Computed values

Sb2OSTe in C2/m was studied in r²SCAN+D3(BJ), where its me* equals 0.24 m_0.
fluorite-type neptunium dihydride was studied in r²SCAN (remark: not the ground state), where its density of states within about 0.4 eV of the Fermi energy equals 0.926 states/eV per atom, its electron spin polarization in an energy window around EF equals 65.74 % and its maximum spin magnetic moment on a single atom equals 3.014 μ_B.
A film with its surfaces parallel to the (110) planes of AuSc (t ≈ 14 Å, outermost Sc atoms replaced with Mn) was studied in r²SCAN, where its vacuum work function equals 4.1 eV.
A neutral zinc monovacancy in Ga4ZnIr in No. 140 (24 atoms/cell) was studied in HSE, where its density of states within about 0.4 eV of the Fermi energy equals 0.324 states/eV per atom.
AlIn5N3As3 in No. 157 was studied in r²SCAN, where its E_form equals -0.1 eV per atom.
HgGe2S2 in No. 166 was studied in HSE, where its calculated VBM–CBM gap equals 0.6 eV.
Within PBEsol+D3(BJ), Zn2HgTe3(0 1 0) in No. 9 (6.6 Å thick film) (remark: doubtful: it includes the strain energy of another functional's geometry) is found to have a specific surface energy of 0.5 J/m².
Within SevenNet-0 (machine-learned potential), PdCr3 in No. 223 is found to have a volume of 13 Å³ per atom.